We ran r²SCAN on As substituting for P in MgHgSn2P4 (I-4) (1 in 16) and found that its length of lattice vector a is 5.926 Å, its lattice parameter c is 11.56 Å, its average distance from the dopant site to its 4 nearest neighbors is 2.615 Å and its relative change in volume per atom is 0.660 %.
We ran r²SCAN on the Ta5Pt (010) surface (Cmmm) (13.5 Å slab) and found that its work function Φ is 4.64 eV.
When SrCuBiS3 (P2_1/m) is calculated with HSE, the computed direct gap E_g,dir is 1.924 eV.
We ran HISS on the VW (110) surface (Fd-3m) (8.7 Å slab) and found that its density of states within about 0.2 eV of the Fermi energy is 0.734 states/eV per atom.
When FeSbTe (Pnma) is calculated with PET-OMat-S (machine-learned potential) (remark: not the ground state), the elastic Debye temperature θ_D is 117.3 K.
When K2Al2Se3S (P1) is calculated with HSE, the calculated density is 2.756 g cm⁻³, the avg. NN distance r_NN is 2.561 Å, the length of lattice vector a is 6.031 Å, the b-axis lattice constant is 6.928 Å, the lattice parameter c is 6.965 Å and the average distance d_avg from S to the 2 nearest atoms is 2.251 Å.
We ran HSE06+D3 on a sheet of ZrS2IBr (P-1) (2 layers) and found that its cleaving energy is 0.17 J/m².
When PtNiCu2 (P4mm) is calculated with MACE-MPA-0 (machine-learned potential), the average volume per atom is 12.7 Å³ per atom.